Computed values

Crystal & Space group & Method & Result \\
\hline
intermetallic Hf$_{2}$ZrPt$_{9}$ & P4/mmm, No. 123 & r²SCAN & product of resistivity and electron mean free path along the least favourable axis 81.5 ×10⁻¹⁶ Ω m² \\
intermetallic CoRh$_{2}$ & P$\bar{3}$m1, No. 164 & r²SCAN & product of resistivity and electron mean free path along the least favourable axis 11.9 ×10⁻¹⁶ Ω m² \\
YTi2Si2 & I4/mmm & r²SCAN & product of resistivity and electron mean free path along the least favourable axis 34.9 ×10⁻¹⁶ Ω m² \\
Mo$_{3}$S$_{3}$I & R$\bar{3}$, No. 148 & r²SCAN & product of resistivity and electron mean free path along the least favourable axis 67.9 ×10⁻¹⁶ Ω m²; current spin polarisation P -3 % \\